At the r2SCAN meta-GGA level, CaMg3In2 [C2/m] shows an E_f of -0.27 eV atom⁻¹. At the r2SCAN meta-GGA level, Ho4O4(BO3)Cl [P2_1/c] shows an E_f of -3.64 eV atom⁻¹. According to r2SCAN meta-GGA, Rb3U2NpO9 [P-3m1] has an E_f of -3.11 eV atom⁻¹. At the r2SCAN meta-GGA level, Tm3Co11B4 [P6/mmm] shows an E_f of -0.33 eV atom⁻¹.